Computed values

rev-vdW-DF2 predicts that a Ga dopant on a Bi site (Ga_Bi) (site 2 of 2) in rhombohedral Bi3Se4 [#166] (site fraction 1/12) has a mean density of states in a window of roughly ±0.4 eV centred on EF of 0.321 states/eV per atom. r2SCAN predicts that a (1 0 0)-oriented surface of monoclinic NbPt6Ni2 [#12] (thickness t = 16.5 Å) has a WF of 5.09 eV. PET-OMat-S (machine-learned potential) predicts that a (1 0 0)-oriented surface of monoclinic InAl4As3Sb2 [#5] (thickness t = 9.4 Å) has a surface energy γ of 0.96 J m-2. rev-vdW-DF2 predicts that a nanosheet of monoclinic PdNb2S6 [#12] (1-layer) has a mean density of states in a window of roughly ±0.2 eV centred on EF of 0.163 states/eV per atom.